DFT results

compound & case & method & remark & E$_{TS}$ − E(gas-phase reactant) [eV] \\
\hline
surface reaction CH$_{3}$CH$_{2}$OH(ads) → CH$_{3}$CH$_{2}$O(ads) + H(ads) on Cp-covered Mo(110) (2.3 Cp nm⁻²) & periodic surface cell of 1.75 square nanometres & r2SCAN+rVV10//rev-vdW-DF2 & the same calculation in rev-vdW-DF2 missed its lab check on clean surfaces' barriers; any barrier to entering the layer is left out & -0.61 \\
reaction Ru(C2H5)Cp(CO)2* → Ru(CH3CH)Cp(CO)2* + H* on Ru(10-15) precovered with 8.9 O per nm² & periodic surface cell of 1.69 square nanometres & RPBE//rev-vdW-DF2 & the layer has a lower arrangement that the search missed; the layer rearranges into a higher form than its reference, and a lower one may exist; the search may have missed a lower arrangement of the layer; any barrier to entering the layer is left out & 0.96 \\
reaction Rh(acac)(cod)* → Rh(CH3C(O)CHC(CH2)O)(cod)* + H* on Rh(111) precovered with 23.5 B per nm² & 1.57 nm² cell, acac: acetylacetonate, cod: 1,5-cyclooctadiene & optB88-vdW//rev-vdW-DF2 & the same calculation in rev-vdW-DF2 missed its lab check on clean surfaces' barriers; the layer has a lower arrangement that the search missed; the surface itself rearranges; the search may have missed a lower arrangement of the layer & -1.42 \\
the reaction CH3OH* → CH2OH* + H* on Ir(211) precovered with 1.6 acac per nm² & 1.82 nm² cell, acac: acetylacetonate & optB88-vdW//rev-vdW-DF2 & the same calculation in rev-vdW-DF2 missed its lab check on clean surfaces' barriers; the layer has a lower arrangement that the search missed; the layer rearranges into a higher form than its reference, and a lower one may exist; the search may have missed a lower arrangement of the layer; any barrier to entering the layer is left out & -0.40 \\
the reaction Ti(C6H6)2* → Ti(cyclo[CCHCHCHCHCH])(C6H6)* + H* on Si-terminated C54-TiSi2(111) precovered with 3.9 N(CH3)2 per nm² & 1.82 nm² cell & RPBE//rev-vdW-DF2 & the surface itself rearranges; the layer rearranges into a higher form than its reference, and a lower one may exist; the search may have missed a lower arrangement of the layer & 3.89 \\